{"compound": "surface reaction CNH2(ads) → CNH(ads) + H(ads) on ScSi(010) with mixed Sc/Si termination (c < a < b)", "method": "harmonic transition-state theory on RPBE//rev-vdW-DF2", "log10 of the backward rate constant in site⁻¹ s⁻¹ at 300 °C and unit coverages": -0.3}
{"compound": "MgO", "system": "point defect Sc_Mg", "method": "DD-RSH-CAM", "remark": "this method missed its lab check on levels", "ZPL for capture of a valence-band hole (initial charge state 0) [eV]": 7.72, "Franck–Condon shift for hole capture at charge 0 [eV]": 1.38, "average vibrational quantum for hole capture by a center of charge 0 [meV]": 79, "lower bound on the Huang–Rhys factor S for hole capture in charge state 0": 17.3, "classical hole capture barrier (q = 0) [eV]": 7.30, "PL peak position for radiative hole capture by the 0 charge state [eV]": 6.34}